[LAK] V₆RuMo in #123: density of states within about 0.2 eV of the Fermi level = 1.070 states/eV per atom
[r2SCAN+SOC] antiperovskite Mn4N in Pm-3m, +0.5% uniaxial strain along [001]: density of states within about 0.2 eV of the Fermi level = 0.857 states/eV per atom, largest spin moment on one atom = 3.894 μB, largest orbital moment on one atom, in size = 0.004 μB; vs experiment: unstrained Mn4N (Pm-3m): ordered moment = 3.8 μB (for Mn, 1a site)
[PBEsol] AuSn₂ in #58: density of states within about 0.2 eV of the Fermi level = 0.338 states/eV per atom
[r2SCAN-L] GaAuBi₂ in #160, at 3 gigapascals: density of states within about 0.2 eV of the Fermi level = 0.477 states/eV per atom, mean Fermi velocity = 6.250 10⁵ m/s